Q: What does PBEsol give for the band of the O-H stretch of weakly hydrogen-bonded OH bonded to Si (one mode per cell) at the reacting site after the step O-H* + Ir(MeCp)(chd) → O-Ir(chd)* + MeCpH (chd = 1,3-cyclohexadiene) on Q³ α-cristobalite SiO2(101) surface (4.9 SiOH nm⁻²) (1.6 nm² cell) (remark: not checked against measurements; the product may have lower forms)?
A: The infrared intensity I_⊥ (per cell, field perpendicular to the surface plane) is 0.8 km/mol.